Computed values

rhombohedral AlBiO3, +1.8% shear strain between [0001] and [1-100]; HSE06@PBE; calculated band gap 4.04 eV
LaO6Pb2Ta (space group C2/m); PBEsol; density 9.035 g cm⁻³; average nearest-neighbour interatomic distance 2.128 Å; lattice parameter along the a axis 10.04 Å; b-axis length 5.892 Å; c-axis lattice parameter 6.189 Å; conventional unit cell angle β 123.5 deg
GeLi2O6Te (space group R3), -1.5% biaxial strain in the (11-20) plane, other dimensions held; PBE+D3(BJ); average electron effective mass 0.54 mₑ
ordered Sr0.5Ca0.5PbS3 (space group I-42m); PBE+D3(BJ) (remark: doubtful); mean density of states in a window of roughly ±0.2 eV centred on E_F 0.071 states/eV per atom
BiSbSe3 (space group R3m); PBE+D4; G_H 26.82 GPa; VRH Young's modulus 66.49 GPa; elastic constant C11 93.72 GPa; elastic constant C12 25.17 GPa; elastic constant C13 27.26 GPa; elastic constant C33 50.84 GPa
Hf2O8TiV (space group Pm); PBEsol; total magnetic moment per atom 0.08 μ_B/atom
ordered SrHf0.5Ti0.5O3 (space group Amm2), -1.5% biaxial strain in the (100) plane; PBE; first-shell Sr bond distance (max.) 3.087 Å; perpendicular strain ε_⊥ along the (100) normal 0.879 %
VNi2 (space group I4/mmm); PET-OMat-S (machine-learned potential); ΔE_f -0.21 eV/atom